Calculated properties

When an O atom (bonded to 2 In and 1 Zn; 3.92 Å from the defect) at interstitial H (charge +1; as a hydroxyl; nearest metals Zn at 2.4 Å, Zn at 2.4 Å, In at 2.5 Å, In at 2.6 Å and Ga at 2.7 Å) in amorphous In-Ga-Zn oxide (In:Ga:Zn = 2:1:2) is calculated with HSE06 on r²SCAN geometries (remark: such values missed their lab check; a learned potential made the glass), the quadrupole coupling C_Q of ¹⁷O is 5.04 MHz.